| compound | space group | theory | mean hole effective mass mh* [m0] |
|---|---|---|---|
| K2Mn2AsP | P4mm | r2SCAN, averaged at 300 K | 0.78 |
| sodium cuprate(III) (NaCuO2) | C2/m | r2SCAN, averaged at 300 K | 3.11 |
| SrZnSi2O6 | C2/c | r2SCAN, averaged at 300 K | 5.07 |
| ZrSnS3 | Pnma | r2SCAN+rVV10, averaged at 300 K | 0.83 |